Q: What does PBEsol on HSE06 geometries give for the O self-interstitial neighboring Hf substituting for Zr (O_i–Hf_Zr) in monoclinic ZrO2 (P21/c, #14) (charge +1, spin 1/2, about C1 symmetry, nucleus: Zr with 8 O at 2.07 to 2.58 Å, 2.58 Å from the atom with the most spin) (remark: this charge is never the stable one; the isotropic part lacks core polarization)?
A: The Zr-91 spin-dipolar hyperfine constant A_dip (A∥ = A_iso + 2A_dip) is 0.06 MHz.